Simulation summary

At the SCAN+rVV10 level, a freestanding sheet of Hf2S5SeTi [Cm, #8] (1L) shows an electron affinity of 5.52 eV.
At the PBEsol+D3(BJ) level, a (010) slab of silver cadmium gallium selenide AgCd2GaSe4 [Cm, #8] (film thickness 10.4 Å) shows an electron affinity of 4.31 eV.
At the TASK level, a freestanding sheet of Cl2O2W shows an electron affinity of 5.79 eV.
According to DFT-PBEsol, a (100) slab of ordered K0.2Na0.8I [Immm, #71] (film thickness 9.2 Å) has an electron affinity of 2.30 eV.